Compound & Case & Functional & Remark & Zn 2p3/2 binding energy (referenced to the vacuum level of the adsorbate-free surface, calibrated to one measured line) [eV] \\
\hline
hydroxylated wurtzite ZnO(0001), with 5.6 bridging OH per nm² & surface Zn atom (bonded to 3 O, and to F of the adsorbate; 1.4 Å below the adsorbate-free surface's top heavy atom) beside reacted ClF3 (split into ClF2 (on O and Zn) and F (on Zn)), coverage 0.92 per nm² & HSE06 ΔSCF on r2SCAN+rVV10 geometries & its lab check passed, but had no case like this; the slab has an unscreened polarization field; the slab's own field lowers the top's lines by roughly 0.2 eV against the substrate's; its calibration, in a metal, may not carry over; other products may be lower & 1024.52 \\